Q: What does ωB97M-V//ωB97X-D3(BJ) give for gas-phase ligand exchange between GeH$_4$ and Al(CH$_3$)$_3$ to form GeH$_3$CH$_3$ and AlH(CH$_3$)$_2$ (remark: not checked against measurements)?
A: The ΔH$_{rxn}$ at 298 K is 17.0 kJ/mol, the Δ$_r$G(100 °C, 1 bar) is 10.8 kJ/mol, the Δ$_r$G(200 °C, 1 bar) is 8.7 kJ/mol, the Δ$_r$G(300 °C, 1 bar) is 6.6 kJ/mol and the Δ$_r$G(400 °C, 1 bar) is 4.4 kJ/mol.

Task: estimate the r²SCAN-D4//ωB97X-D3(BJ) result for the addition reaction WOCl$_4$ + BCl$_3$ → W(BCl$_2$O)Cl$_5$ in the gas phase (remark: not checked against measurements).
Answer: ΔH$_{rxn}$ at 298 K -36.2 kJ/mol

Q: What does r²SCAN-D4//PBE0-D3(BJ) give for the gas-phase reaction Zn(nPr)2 → ZnH(nPr) + propene (remark: not checked against measurements)?
A: The enthalpy of reaction at 298 K is 97.5 kJ/mol.

Task: estimate the ωB97M-V//PBE0-D3(BJ) result for the gas-phase reaction Al(CH3CH(CH2)CH3)2(hfac) → Al(CH3CH(CH2)CH3)(hfac) + CH3CH(CH2)CH3 (hfac: hexafluoroacetylacetonate) (remark: not checked against measurements).
Answer: enthalpy of reaction at 298 K 238.3 kJ/mol

Task: estimate the ωB97M-V//ωB97X-D3(BJ) result for the gas-phase silylation Ir(EtCp)(chd) + SiH4 → Ir(SiH3)(chd) + EtCpH (EtCpH: 1-ethylcyclopentadiene, chd: 1,3-cyclohexadiene) (remark: not checked against measurements).
Answer: ΔH$_{rxn}$ at 298 K 216.0 kJ/mol, Δ$_r$G(100 °C, 1 bar) 193.2 kJ/mol, Δ$_r$G(200 °C, 1 bar) 187.1 kJ/mol, Δ$_r$G(300 °C, 1 bar) 180.9 kJ/mol and Δ$_r$G(400 °C, 1 bar) 174.8 kJ/mol

Q: What does PW6B95-D3(BJ)//ωB97X-D3(BJ) give for gas-phase ligand exchange between MoO$_2$F$_2$ and SiH$_2$Cl$_2$ to form MoH(O)$_2$F and SiHCl$_2$F (remark: not checked against measurements)?
A: The ΔH$_{rxn}$ at 298 K is -17.4 kJ/mol.

Q: What does ωB97M-V//PBE0-D3(BJ) give for the gas-phase reaction IrCp(C2H4)2 + H2 → IrH(C2H4)2 + CpH (remark: not checked against measurements)?
A: The enthalpy of reaction at 298 K is 194.0 kJ/mol, the ΔG$_r$ at 298 K and 1 bar is 172 kJ/mol, the ΔG$_r$ at 500 K and 1 bar is 156 kJ/mol and the ΔG$_r$ at 700 K and 1 bar is 142 kJ/mol.

Task: estimate the r²SCAN-D4//PBE0-D3(BJ) result for the gas-phase reaction Al(N(CH3)2)I2 → AlHI2 + CH3NCH2 (remark: not checked against measurements).
Answer: enthalpy of reaction at 298 K 190.0 kJ/mol

Task: estimate the ωB97M(2)//PBE0-D3(BJ) result for the gas-phase reaction SiH(NMe2)3 + HF → SiHF(NMe2)2 + HNMe2 (remark: not checked against measurements).
Answer: enthalpy of reaction at 298 K -88.3 kJ/mol

Task: estimate the PW6B95-D3(BJ)//ωB97X-D3(BJ) result for the gas-phase abstraction Pt(MeCp)(CH3)3 + NH2 → Pt(cyclo[C(CH2)CHCHCHCH])(CH3)3 + NH3 (remark: the same calculation in ωB97M-V missed its lab check on transition metals' reaction enthalpies).
Answer: ΔH$_{rxn}$ at 298 K -67.2 kJ/mol

Q: What does PBE0-D3(BJ) give for the gas-phase reaction Mg(iPr-amd)2 + H2O → Mg(OH)(iPr-amd) + HiPr-amd (iPr-amd: N,N'-diisopropylacetamidinato) (remark: not checked against measurements)?
A: The enthalpy of reaction at 298 K is 61.9 kJ/mol and the ΔS$_{rxn}$ at 298 K and 1 bar is 66 J/(mol K).

Task: estimate the PW6B95-D3(BJ)//ωB97X-D3(BJ) result for the gas-phase oxidative addition MoCp2 + Si2H6 → Mo(SiH3)2Cp2 (remark: the same calculation in ωB97M-V missed its lab check on transition metals' reaction enthalpies).
Answer: ΔH$_{rxn}$ at 298 K -191.1 kJ/mol